ScZr2C3 (space group I4/mmm)
functional: PET-OMAD-S (machine-learned potential)
remark: without LO-TO splitting
maximum zone-center phonon frequency (no LO-TO splitting): 592 cm-1

ScGe2SbS5 (space group P3m1)
functional: rev-vdW-DF2
calculated direct gap Eg,dir: 0.840 eV

In2Ga3AlAs5P (space group Cm)
functional: DFT (PBEsol)
average volume per atom: 24.0 Å3/atom

HfTiSe4 (space group P-3m1), Sb substituting for Ti, 1 in 4
functional: DFT (PBE)
density of states within about 0.4 eV of the Fermi energy: 0.220 states/eV per atom

NbMo2 (space group P-3m1), (10-10)-oriented surface, slab thickness = 5.3 Å
functional: AM05
remark: doubtful: the cells may differ in a second way, such as a distortion that only some of them made, so their differences needn't come from the stated change
work function: 3.65 eV

Bi2Sb2SeTe5 (space group Pm)
functional: PET-OMat-S+D3(BJ) (machine-learned potential)
bulk modulus B: 33 GPa

AgCuBr2 (space group R3m), (11-20)-oriented surface, slab thickness = 4.2 Å
functional: DFT (PBE)
calculated band gap Eg: 1.31 eV

TiVC2 (space group R-3m), neutral Va_C, 28-atom host supercell, chemical potentials taken from the elemental phases
functional: r2SCAN meta-GGA
ΔEf: 0.23 eV

GeSi3O8 (space group P2/m)
functional: DFT (PBEsol)
bulk modulus B: 276 GPa

brookite (TiO2), (010)-oriented surface, slab thickness = 4.6 Å
functional: optB88-vdW
calculated direct gap Eg,dir: 3.376 eV
measured: bulk TiO2 (brookite, Pbca): band gap = 3.0 eV

Pd2GeSi (space group Pmc2_1), (010)-oriented surface, slab thickness = 18.8 Å
functional: DFT (PBE)
surface energy: 1.43 J m-2

SnGe2SeTe2 (space group P3m1), (11-20) surface, 8.3 Å film
functional: DFT (PBE)
calculated band gap Eg: 0.61 eV

Al8P7As (space group Cm)
functional: DFT (PBEsol)
a: 13.34 Å
unit-cell parameter b: 3.872 Å
lattice parameter c: 13.41 Å
lattice angle β of the conventional cell: 99.64 degrees

FeIrCo12 (space group R-3)
functional: DFT (PBEsol)
remark: doubtful
magnetic moment: 1.58 μB/atom

Pb5S2Se3 (space group C2/m)
functional: DFT (PBE)
remark: without LO-TO splitting
maximum zone-center phonon frequency (no LO-TO splitting): 190 cm-1

SnO (space group Pmn2_1), N_O, substitution level 1/16
functional: r²SCAN+D3(BJ)
remark: doubtful: the moment doesn't fit the electron count, so bands are partly filled on this k-mesh
net magnetic moment of the simulation cell (spin only): 0.777 μB
maximum spin magnetic moment on a single atom: 0.203 μB

α-quartz GeO2 (space group P3_221)
functional: PBE+D3(BJ)
remark: doubtful: it includes the strain energy of another functional's geometry
formation energy: -1.43 eV/atom
measured: formation enthalpy = -557.82 kJ/mol (hexagonal, 298 K)

NaSn2As2 (space group R-3m)
functional: DFT-LDA
density of states within about 0.4 eV of the Fermi energy: 0.290 states/eV per atom

RuNiAl6 (space group P-6m2), neutral Ni_Al (next to 7 Al, 1 Ni and 3 Ru), supercell of 32 atoms
functional: DFT (PBE)
density of states within about 0.4 eV of the Fermi energy: 0.246 states/eV per atom

Ca4PBiO (space group I4mm), neutral P_i, supercell of 35 atoms
functional: DFT (PBE)
remark: doubtful: the moment doesn't fit the electron count, so bands are partly filled on this k-mesh
net magnetic moment of the simulation cell (spin only): 0.828 μB
maximum spin magnetic moment on a single atom: 0.077 μB

LuTiN2 (space group P4/mmm)
functional: DFT (PBEsol)
softest optical mode frequency at q = 0 (negative if unstable): 209.3 cm-1

Fe4Ni (space group C2/m), (100)-oriented surface, slab thickness = 11.5 Å
functional: DFT (PBEsol)
surface energy: 3.15 J m-2

YNi2B2C (space group I4/mmm)
functional: DFT (PBEsol)
density of states within about 0.4 eV of the Fermi energy: 0.389 states/eV per atom

Cs2PtCl3Br3 (space group R3m)
functional: HSE06@PBE
calculated band gap Eg: 2.87 eV